Computed values

Compound & Symmetry & Theory & Result \\
\hline
LiBeSb & F-43m & hybrid DFT (HSE06) & electronic dielectric constant 11.19; frequency of the lowest Γ-point optical mode 295 1/cm; frequency of the highest optical mode at the Γ point (LO–TO splitting included) 469 1/cm \\
V$_{2}$MoB$_{4}$ & #71 & DFT (PBE) & ΔE$_{f}$ -0.7 eV/atom \\
MgTlSb & #129 & DFT (r2SCAN) & electronic dielectric constant 18.97 \\
PaRuGa$_{2}$ & #63 & DFT (PBE) & mean atomic volume 18 Å^3/atom \\